Simulation summary

We ran r²SCAN ΔSCF on r²SCAN+rVV10 geometries on an F atom (in F5W; bonded to W; 1.9 Å above the adsorbate-free surface's top heavy atom; one of 2 alike) of the adsorbed product of the step WF6 → WF5* + F* on bare, unpassivated (-111) surface of the monoclinic polymorph of HfO2 (at a coverage of 0.76/nm²) (remark: not checked against measurements; the product may have lower forms; less sure, as electrons probably drifted into a level that the hole pulls down) and found that its F 1s core-level shift (CLS) from the line of F bound to W in gas-phase WF6 is -2.82 eV and its final-state component ΔE_final of the F 1s shift from F bonded to W in WF6 gas is -1.52 eV.
We ran r²SCAN ΔSCF on r²SCAN+rVV10 geometries on an F atom (in C4F5; bonded to C; F-C 1.36 Å) of reacted hexafluorobutadiene (split into C4F5 (on Si) and F (on Si)) on Si(100)-(2×1), with one H on each dimer atom (coverage 0.85 per nm²) (remark: not checked against measurements; other products may be lower) and found that its gas-phase-referenced F 1s CLS (C4F6, F bonded to C, F–C 1.35 Å) is -1.93 eV, its initial-state part of the F 1s shift (relative to F bonded to C in gaseous C4F6, F-C 1.35 Å) is -0.38 eV and its final-state (screening) part of the F 1s shift (relative to F bonded to C in gaseous C4F6, F-C 1.35 Å) is -1.55 eV.
We ran r²SCAN ΔSCF on r²SCAN+rVV10 geometries on an F atom (in C4F5; bonded to C; one of 5 alike) of reacted hexafluorobutadiene (split into C4F5 (on Co and Si) and F (on Si)) on bare CoSi2(111), ending in a Si-Co-Si trilayer (coverage 0.91 per nm²) (remark: not checked against measurements; other products may be lower) and found that its core-level F 1s binding-energy shift (relative to F bonded to C in gaseous C4F6, a weighted mean over 6 such atoms, after adding the adsorbate-free surface's work function) is -3.99 eV, its initial-state part of the F 1s shift (relative to F bonded to C in gaseous C4F6, a weighted mean over 6 such atoms, after adding the adsorbate-free surface's work function) is -1.35 eV and its final-state (screening) part of the F 1s shift (relative to F bonded to C in gaseous C4F6, a weighted mean over 6 such atoms, after adding the adsorbate-free surface's work function) is -2.64 eV.
We ran all-electron r²SCAN ΔSCF on r²SCAN+rVV10 geometries on an F atom (bonded to C; one of 3 alike) of gaseous trifluoromethane (CHF3) (isolated-molecule calculation) and found that its F 1s core-level shift (CLS) from the line of F bound to H in gas-phase HF is 0.25 eV.
When an F atom (bonded to Mo; one of 6 alike) of intact adsorbed MoF6 on amorphous SiO2 with 2.1 OSiMe3 and 2.1 OH per nm² (coverage 0.69 per nm²) is calculated with PBEsol ΔSCF on r²SCAN+rVV10 geometries (remark: not checked against measurements; one small patch, and a learned potential made the glass; the surface is metastable, as it has a lower form; at best metastable, as a reacted form is lower; less sure, as electrons probably drifted into a level that the hole pulls down), the F 1s core-level shift (CLS) from the line of F bound to Mo in gas-phase MoF6 is -2.30 eV.
When an F atom (bonded to Si of the surface) of reacted WF6 (split into F5W (on N) and F (on Si)) on amorphous Si3N4 terminated with 4.3 F and 4.3 NH per nm² (at a coverage of 0.86/nm²) is calculated with PBEsol ΔSCF on r²SCAN+rVV10 geometries (remark: not checked against measurements; one small patch, and a learned potential made the glass; the surface is metastable, as it has a lower form; other products may be lower), the F 1s core-level shift (CLS) from the line of F bound to W in gas-phase WF6 is -2.23 eV.
We ran PBEsol ΔSCF on r²SCAN+rVV10 geometries on an F atom (in F3S, which has no bond to the surface; bonded to S; F-S 1.57 Å; one of 2 alike) of reacted SF6 (split into F3S (with no bond to the surface) and 3 × F (on Ga)) on clean GaAs(110) surface (at a coverage of 0.74/nm²) (remark: not checked against measurements; other products may be lower; less sure, as electrons probably drifted into a level that the hole pulls down) and found that its F 1s core-level shift (CLS) from the line of F bound to S in gas-phase SF6 is -1.90 eV.
When an F atom (in F4W; bonded to W; F-W 1.93 Å; one of 2 alike) of the adsorbed product of the step WF5* → WF4* + F* (earlier: WF6 dissociates at its bond to F) on clean (100) surface of germanium with p(2×2) ordering of buckled dimers (at a coverage of 0.78/nm²) is calculated with PBEsol ΔSCF on r²SCAN+rVV10 geometries (remark: not checked against measurements; the product may have lower forms; less sure, as electrons probably drifted into a level that the hole pulls down), the F 1s core-level shift (CLS) from the line of F bound to W in gas-phase WF6 is -4.69 eV.